Crystal, Space group, Functional, Result, expt.
cubic Mg1 Ni4 Sn1, No. 216, DFT (r2SCAN), plasma frequency 4.23 eV; rms Fermi velocity 2.95 ×10⁵ m/s; resistivity times mean free path 8.51 ×10⁻¹⁶ Ω m², -
triclinic Ag7 Cu1 Zn4, No. 2, DFT (r2SCAN), energy of formation -0.01 eV/atom, -
Na5InBr6, C2/m, r2SCAN+rVV10 shifted to the HSE06 gap, refractive index at long wavelengths 1.84; electronic permittivity 3.37; refractive index at 589 nm 1.90; birefringence at long wavelengths 0.005; birefringence at 589 nm 0.005; Abbe number 19, -
BaAu2SnS4, I222, r2SCAN+rVV10, energy above hull 24 meV/atom; cohesive energy 4.07 eV/atom; density 6.23 g/cm³; formation energy with spin-orbit coupling -0.856 eV/atom, "BaAu2SnS4 (orthorhombic, C2221): density = 6.34 g/cm³ (calculated from lattice parameters)"
Ca2[B3O4(OH)4]Cl, P21/c, DFT (r2SCAN), nearest neighbours (H–O) 0.96 Å; nearest neighbours (B–O) 1.35 Å; nearest neighbours (H–Cl) 2.15 Å; nearest neighbours (Ca–O) 2.36 Å, -
CsRbK2OI2, I4mm, r2SCAN+rVV10 shifted to the HSE06 gap, refractive index at long wavelengths 1.72; electronic permittivity 2.97; refractive index at 589 nm 1.77; birefringence at long wavelengths 0.059; birefringence at 589 nm 0.082; onset of direct absorption at 1 per μm 2.73 eV, -
tetragonal In1 Mg2 Sn1 Sr1, No. 107, DFT (r2SCAN), colour CIELAB (L*) 79; colour CIELAB (a*) 1; colour CIELAB (b*) 8; colour CIELAB (C*) 8, -
tetragonal Co3 Fe2, No. 139, DFT (r2SCAN), reflectance (450 nm) 50 %; reflectance (550 nm) 48 %; reflectance (633 nm) 52 %; reflectance (650 nm) 53 %, -
monoclinic Cr1 Li1 Na3 O6 Sb1, No. 5, r2SCAN+U, hole mass (along b) 4.4 m_e; hole mass (at 3° from a) 13 m_e; hole mass (at 3° from the normal to the ab plane) 41 m_e, -
tetragonal As2 Co1 O4, No. 84, r2SCAN+U, net moment 0.00 μB/atom, -
orthorhombic Al4 Ca3 O10 Zn1, No. 29, r2SCAN + spin-orbit coupling, r2SCAN gap with the coupling 4.25 eV, -
tetragonal palladium(II) selenide, No. 135, DFT (r2SCAN), calculated least direct gap 0.50 eV, -
orthorhombic Cu1 O4 Ru1, No. 30, DFT (r2SCAN), elastic constant (C11) 330 GPa; elastic constant (C12) 136 GPa; elastic constant (C13) 134 GPa; elastic constant (C22) 252 GPa; elastic constant (C23) 150 GPa; elastic constant (C33) 311 GPa, -
orthorhombic Nb5 Rh1 Ta6, No. 71, DFT (r2SCAN), states at Fermi level with spin-orbit coupling 0.94 per eV per atom; cohesive energy with spin-orbit coupling 6.97 eV/atom, -
cubic Al1 Ta6 W1, No. 200, DFT (r2SCAN), interband ε2 (3 eV) 18; interband ε2 (5 eV) 11, -
trigonal Ba3 Ni1 O9 Sn2, No. 164, r2SCAN+U, plasma frequency 1.50 eV; rms Fermi velocity 1.82 ×10⁵ m/s; resistivity times mean free path 45.1 ×10⁻¹⁶ Ω m²; lowest plasma frequency 1.46 eV; highest plasma frequency 1.59 eV; resistivity times mean free path along best axis 40.0 ×10⁻¹⁶ Ω m², -
monoclinic Cl8 N1 Sc5, No. 12, DFT (r2SCAN), hydrostatic bulk modulus 34.6 GPa, -
tetragonal Ge1 Pd5 Y1, No. 123, DFT (r2SCAN), reflectance (450 nm) 57 %; reflectance (550 nm) 58 %; reflectance (633 nm) 55 %; reflectance (650 nm) 55 %, -
trigonal Br6 K1 Rb1 Th1, No. 163, r2SCAN+rVV10, field gradient Vzz (Br) 7.21 ×10²¹ V/m²; field gradient's asymmetry (Br) 0.42; quadrupole coupling size (Br) 53.8 MHz; highest NQR line (Br) 27.7 MHz, -
PtInGe, C2/m, DFT (r2SCAN), nearest neighbours (Pt–Ge) 2.51 Å; nearest neighbours (Pt–In) 2.75 Å, -
tetragonal Bi2 La1 Pd7, No. 139, DFT (r2SCAN), reflectance (450 nm) 52 %; reflectance (550 nm) 53 %; reflectance (633 nm) 54 %; reflectance (650 nm) 53 %, -
tetragonal Ag4 Al8 Ca1, No. 139, DFT (r2SCAN), volume 17.6 Å³/atom, -
Ti3Cu4Ga2, C2/m, DFT (r2SCAN), field gradient Vzz (Ga) 8.98 ×10²¹ V/m²; field gradient's asymmetry (Ga) 0.00; quadrupole coupling size (Ga) 37.1 MHz; highest NQR line (Ga) 18.6 MHz, -
orthorhombic C12H23N2P, No. 36, r2SCAN+rVV10, field gradient Vzz (P) -14.9 ×10²¹ V/m²; field gradient's asymmetry (P) 0.68, -